Calculated properties

compound; system; theory; remark; result
slab model of the orthorhombic Pca21 ZrO2 (101) surface (free-standing, 8 cation layers); P along c, adsorption of 2 OH⁻ on the P+ surface and 2 H⁺ on the P− surface per 37 Å²; r2SCAN+rVV10; "not checked against measurements; it may have no barrier to the lower form; only metastable"; "CN_eff (cation layer 1 from the polarization's positive face) 4.9; CN_eff (cation layer 2 from the polarization's positive face) 6.5; CN_eff (cation layer 3 from the polarization's positive face) 7.0; CN_eff (cation layer 4 from the polarization's positive face) 6.8; CN_eff (cation layer 5 from the polarization's positive face) 6.6; CN_eff (cation layer 6 from the polarization's positive face) 6.8"
freestanding Hf0.5Zr0.5O2 membrane with (-101) faces and 8 cation layers, derived from the monoclinic P21/c polymorph; Hf planes alternating with Zr planes, NH3 coverage: 1 per 35 Å² cell on each face; r2SCAN+rVV10; not checked against measurements; "cation layer 1 effective coordination number (layers numbered from the surface, mean of top and bottom) 5.5; cation layer 2 effective coordination number (layers numbered from the surface, mean of top and bottom) 6.8; cation layer 3 effective coordination number (layers numbered from the surface, mean of top and bottom) 6.7; cation layer 4 effective coordination number (layers numbered from the surface, mean of top and bottom) 6.8"
a free-standing (101) film of 3 cation layers cut from polar orthorhombic (Pca21) HfO2; polar axis c, bare, faces named by its polarization as cut; r2SCAN+rVV10; "not checked against measurements; the film left that phase as it relaxed, and what it became depends on the search"; "CN_eff (cation layer 1 from the polarization's positive face) 4.9; CN_eff (cation layer 2 from the polarization's positive face) 5.8; CN_eff (cation layer 3 from the polarization's positive face) 4.9"
a free-standing (0001) film of 8 cation layers cut from α (corundum, R-3c) Al2O3; indexed on a 4.8 × 4.8 × 13.0 Å cell, with 1 × (O replaced by 2 F) on each face per 20 Å² cell; r2SCAN+rVV10; not checked against measurements; "cation layer 1 effective coordination number (layers numbered from the surface, mean of top and bottom) 4.7; cation layer 2 effective coordination number (layers numbered from the surface, mean of top and bottom) 5.8; cation layer 3 effective coordination number (layers numbered from the surface, mean of top and bottom) 5.8; cation layer 4 effective coordination number (layers numbered from the surface, mean of top and bottom) 5.8"
unsupported 8-cation-layer slab model of the (0001) surface of α-Ga2O3 (corundum, R-3c); 5.0 x 5.0 x 13.4 Å reference cell for hkl, uncovered surfaces; r2SCAN+rVV10; not checked against measurements; "cation layer 1 effective coordination number (layers numbered from the surface, mean of top and bottom) 4.3; cation layer 2 effective coordination number (layers numbered from the surface, mean of top and bottom) 5.9; cation layer 3 effective coordination number (layers numbered from the surface, mean of top and bottom) 5.7; cation layer 4 effective coordination number (layers numbered from the surface, mean of top and bottom) 5.7"
substrate-free TiO2 film (tetragonal rutile, P42/mnm) with (110) orientation and 4 layers of cations; 2 adsorbed NH3 per face in a 2×1 cell (38 Å²); r2SCAN+rVV10; not checked against measurements; "cation layer 1 effective coordination number (layers numbered from the surface, mean of top and bottom) 5.4; cation layer 2 effective coordination number (layers numbered from the surface, mean of top and bottom) 5.7"
substrate-free film of 3 cation layers cut parallel to (0001) from a wurtzite-type ZnO crystal (P63mc); bare, faces named by its polarization as cut; r2SCAN+rVV10; "not checked against measurements; the film left that phase as it relaxed, and what it became depends on the search"; "CN_eff (cation layer 1 from the polarization's positive face) 3.1; CN_eff (cation layer 2 from the polarization's positive face) 3.1; CN_eff (cation layer 3 from the polarization's positive face) 3.1"
a free-standing (10-10) film of 6 cation layers cut from wurtzite (P63mc) AlN; 2×1 cell, with 3 HF taken up on each face per 31 Å² cell; r2SCAN+rVV10; not checked against measurements; "cation layer 1 effective coordination number (layers numbered from the surface, mean of top and bottom) 3.9; cation layer 2 effective coordination number (layers numbered from the surface, mean of top and bottom) 4.0; cation layer 3 effective coordination number (layers numbered from the surface, mean of top and bottom) 4.0"